Calculated properties

Calculations on NH$_2$ on Al-terminated RuAl(100) with rev-vdW-DF2 (remark: this method missed its lab check) yield a formation energy (against NH3(g) and H2(g)) of -1.09 eV.

With r2SCAN+rVV10//rev-vdW-DF2, we obtain for atomic H on CHC-precovered Rh(111) (4.0 CHC/nm²) (simulation cell of 1.01 nm² in the surface plane) (remark: the same calculation in rev-vdW-DF2 missed its lab check on clean surfaces; the surface itself rearranges; the slab's lower magnetic state isn't used) a formation energy (against H2(g)) of -0.63 eV and a change in adsorption energy from the clean surface (positive if weaker) of 0.00 eV.